the reaction CH3NH2* → CH2NH2* + H* on Ru(10-11)
functional: harmonic transition-state theory on r2SCAN+rVV10//rev-vdW-DF2
remark: the same calculation in rev-vdW-DF2 missed its lab check on barriers
log10 k_fwd (s⁻¹) at 200 °C: 7.4
log10 k_fwd (s⁻¹) at 300 °C: 8.2
log10 k_fwd (s⁻¹) at 400 °C: 8.8
log10 of the reverse rate constant in s⁻¹ at 300 °C, per site at unit coverages: 3.3
log10 of the reactive sticking probability at 300 °C: 0.0